Computed values

crystal; system; functional; remark; energy of reaction per attached molecule starting from the unfunctionalised substrate and the gas (negative if downhill) [eV]
clean rutile TiO2 (110) surface; ordered monolayer of the phosphonic acid C11H23O3P (R-PO(OH)2 → RPO3H* + H*, R = undec-10-enyl, H* on a surface anion), 2.61 molecules per nm², 1 per cell; BEEF-vdW on rev-vdW-DF2 geometries; "not checked against measurements; sensitive to the slab's thickness"; -2.60
bare ZnO(10-10) in the wurtzite structure; ordered monolayer of the phosphonic acid C12H11O3P (R-PO(OH)2 → RPO3H* + H*, R = biphenyl-4-yl, H* on a surface anion), 2.98 molecules per nm², 1 per cell; optB88-vdW on rev-vdW-DF2 geometries; not checked against measurements; -4.16
pristine (111) facet of Ag; ordered monolayer of the carboxylic acid C13H23F3O2 (R-COOH → RCOO* + ½ H2, R = 12,12,12-trifluorododecyl), 4.63 molecules per nm², 1 per cell; optB88-vdW on rev-vdW-DF2 geometries; not checked against measurements; -1.76